DFT results

Compound, Symmetry, Case, Method, Remark, Result, measured
Hf2FeIr2CoGa2, "P-4m2, #115", -, PBEsol, -, elastic stiffness constant C13 182.1 GPa; elastic stiffness constant C33 274.7 GPa; elastic stiffness constant C44 102.2 GPa; maximum atom-resolved spin moment 0.961 Bohr magnetons; ν_H 0.342, -
WSTe, "R3m, #160", "2D slab, 2 ML", HSE06+D3, -, calculated band-gap energy 1.10 eV, -
Sc2ZrTi3Mn2P4, "Cm, #8", -, r2SCAN, doubtful, "ρ_calc 4.903 g/cm³; mean NN distance 2.594 Å; lattice constant a 7.271 Å; b-axis length 7.479 Å; c 13.91 Å; ∠(a, c) of the conventional cell 90.14 °", -
La2MnPt9, "P4/mmm, #123", "neutral platinum vacancy (site 2 of 4), periodic cell with 24 atoms", TM, -, DOS near E_F (about ±0.4 eV) 0.652 states/eV per atom; spin polarization near the Fermi level 8.50 %; total spin magnetic moment of the cell 8.956 Bohr magnetons; maximum atom-resolved spin moment 3.916 Bohr magnetons, -
Hf2V3Pt, "R-3m, #166", "palladium on the platinum site, substitution level 1/4", r2SCAN, -, "lattice constant a 5.080 Å; c 13.10 Å; doped-site bond distance d_avg, averaged over the 12 nearest neighbours 2.810 Å; volume change per atom 0.029 %", -
TiPdZnAl, F-43m, "neutral Ti-on-Pd antisite, 32-atom cell", LDA, -, DOS near E_F (about ±0.4 eV) 0.520 states/eV per atom, -
Bi7SbS12, "Pm, #6", -, rev-vdW-DF2, -, direction-averaged hole mass m_h (harmonic mean) 2.059 m_0; excess enthalpy over a mechanical mixture of Pnma Sb2S3 and Pnma Bi2S3 0.827 meV/atom, -
Na4Ag2PSb, Amm2, "Si substituting for Sb, 1 in 4", r2SCAN+D3(BJ)-ATM, -, energy of substitution 2.16 eV, -
HfTi2In, "P4/mmm, #123", "neutral hafnium on the indium site, 32-atom supercell, referenced to the pure elements", HSE06, doubtful: it includes the strain energy of another functional's geometry, ΔE_f 1.00 eV, -
BaWN3, "P1, #1", "neutral nitrogen vacancy (site 4 of 6), periodic cell with 30 atoms", r2SCAN, -, average outward relaxation of the first-neighbor shell around the defect 0.161 Å; maximum displacement of a host atom from its unrelaxed position 0.318 Å, -
Nb2B3, "Cmcm, #63", "nickel on the niobium site (12-fold site), doped with 25% nickel", optB88-vdW, -, DOS near E_F (about ±0.4 eV) 0.382 states/eV per atom, -
ZrIrP, "Pnma, #62", "tellurium on the phosphorus site, substitution level 1/8", HSE12s, -, DOS near E_F (about ±0.4 eV) 0.216 states/eV per atom, -
SrPdAs, "P63/mmc, #194", -, optB88-vdW, doubtful, DOS near E_F (about ±0.4 eV) 0.627 states/eV per atom, -
Zr2PtSi2(100) slab, "P4/mbm, #127", 6.3 Å thin film, HSE06, -, CBM depth below vacuum 3.64 eV, -
Nb4CoRh3, Fmm2, -, r2SCAN+rVV10, -, atomic volume 15.2 Å^3/atom, -
V3Ga2, P4/mbm, -, PBEsol, without LO-TO splitting, highest phonon wavenumber at q = 0 (without LO–TO splitting) 372 cm⁻¹, -
La3Pd2CuAl3(10-10) slab, "P-62m, #189", 18.8 Å thin film, SOGGA, doubtful: it includes the strain energy of another functional's geometry, surface energy γ 1.31 J m⁻², -
NiCu8, "I4/mmm, #139", -, PBEsol+DMFT, -, largest paramagnetic-state d-shell local moment at long times 0.092 Bohr magnetons; maximum short-time (τ = 0) d-shell moment 0.959 Bohr magnetons; quasiparticle mass enhancement 1.157, -
MgZr(110) slab, "P4/nmm, #129", 10.8 Å thin film, HSE06, doubtful: it includes the strain energy of another functional's geometry, surface energy γ 1.43 J m⁻², -
LaTiGe3, "P63/mmc, #194", "gadolinium on the lanthanum site, substitution level 1/6", HSE06, -, DOS near E_F (about ±0.4 eV) 0.223 states/eV per atom; spin polarization near the Fermi level -0.16 %; total spin magnetic moment of the cell 7.019 Bohr magnetons; maximum atom-resolved spin moment 7.111 Bohr magnetons, -
Mg2Pt5P2, P4/mmm, -, PBEsol, -, atomic volume 15.2 Å^3/atom, -
BaCo2F6(11-20) slab, "P-31m, #162", 8.0 Å thin film, HISS, doubtful: it includes the strain energy of another functional's geometry, surface energy γ 0.52 J m⁻², -
ZnMoN2(11-20) slab, "P63mc, #186", 4.3 Å thin film, HSE06, -, E_vac − E_VBM 5.14 eV, -
Y3Sc2InN6, "Pmm2, #25", -, r2SCAN, -, compression modulus 183 GPa, -
FeZn2, Cmcm, -, HSE06, -, DOS near E_F (about ±0.2 eV) 0.267 states/eV per atom; spin polarization near the Fermi level -15.50 %; maximum atom-resolved spin moment 2.999 Bohr magnetons, -
MgSnO2, Aem2, "neutral Sn vacancy, 32-atom cell", HISS, -, calculated largest gap near E_F 2.581 eV; calculated occupied-unoccupied gap 2.581 eV, -
LiNbO3-type MgTiO3, "R3c, #161", "bismuth on the titanium site, substitution level 1/8", r2SCAN, -, calculated largest gap near E_F 1.517 eV; calculated occupied-unoccupied gap 0.303 eV, undoped MgTiO3 (R-3): band gap 3.7 eV (298 K)
InGa5AlSb7, "Cm, #8", -, PBE0-1/3, -, calculated largest gap near E_F 1.759 eV; calculated occupied-unoccupied gap 1.759 eV, -
FeGaGe(010) slab, "Fddd, #70", 4.3 Å thin film, HSE06, doubtful: it includes the strain energy of another functional's geometry, surface energy γ 0.81 J m⁻², -
Zr4S5SeTe2, "Pm, #6", "bromine on the sulfur site (site 5 of 5), substitution level 1/15", r2SCAN+D3(BJ), -, "lattice constant a 9.042 Å; b-axis length 3.769 Å; c 9.147 Å; doped-site bond distance d_avg, averaged over the 3 nearest neighbours 2.865 Å; volume change per atom 0.779 %", -
Ti2ZrMoSe6S2, "C2, #5", -, rVV10, -, ΔE_f -1.01 eV atom⁻¹, -
Ti3Nb3GeSi2, "P-62m, #189", -, PBEsol, -, DOS near E_F (about ±0.4 eV) 0.776 states/eV per atom; G_H 88.81 GPa; polycrystalline Young's modulus (Hill) 228.4 GPa; elastic stiffness constant C11 292.5 GPa; elastic stiffness constant C12 113.0 GPa; elastic stiffness constant C13 134.8 GPa, -